First-principles data

## WRu2Ga(1 1 0) surface [P4/mmm, #123], film thickness 6.3 Å
optB88-vdW results
work function: 5.0 eV